Compound; Space group; Method; Mean atomic volume [Å³ per atom]
Zn₃SSeTe; P3m1, No. 156; Stillinger-Weber (force field); 23.9